## NaCl-type BaO (001) surface, 11.2 Å film
HSE06@PBE results
electron affinity: 0.93 eV
lab value: BaO (Fm-3m): electron affinity 1 eV

## Al₃InPAs₂Sb [#38], neutral antisite indium on the aluminum sublattice (InAl) (next to 2 As, 2 P and 2 Sb), 32-atom cell, from the pure elements
DFT (r2SCAN) results
formation energy: 0.64 eV

## Mg (0001) surface [#166], 13.0 Å film
DFT-PBE results
remark: doubtful
density of states within about 0.2 eV of the Fermi level: 0.430 states/eV per atom

## niningerite (MgS), (001) surface, 15.7 Å film
DFT-PBE results
electron affinity: 2.73 eV

## YInN2 [P4/mmm], Mg substituting for In, 1 in 8
PET-MAD-S 1.6 (machine-learned potential) results
substitution energy: -1.19 eV

## Na2SrCdSb2 [Pmc21]
DFT (r2SCAN) results
calculated band gap: 0.64 eV

## YLuCl6 [P-6], neutral O interstitial, 24-atom cell, from the pure elements
DFT-PBE results
remark: doubtful: it includes the strain energy of another functional's geometry
formation energy: 0.43 eV

## Sn₄Ge₈SeS₃Te₈ [#156]
PET-MAD-S 1.6 (machine-learned potential) results
bulk modulus: 29 GPa

## ZrHf₂N₄ [#6], neutral antisite zirconium on the hafnium sublattice (ZrHf) (site 4 of 4), 28-atom cell
DFT-PBE results
mean outward shift of the defect site's first shell of neighbours: 0.012 Å
largest shift of a host atom: 0.019 Å

## AlIn₅As₄Sb₂ [#21]
DFT-PBEsol results
energy of mixing from In3As2Sb and Al3As2Sb in the I-4m2 structure: -0.932 meV/atom

## MnP-type WP (100) surface, 11.5 Å film
DFT-PBEsol results
remark: doubtful: it includes the strain energy of another functional's geometry
surface energy: 2.52 J/m²

## PtNi₅ (110) surface [#47], 4.2 Å film
DFT-PBE results
magnetic moment: 0.66 μB per atom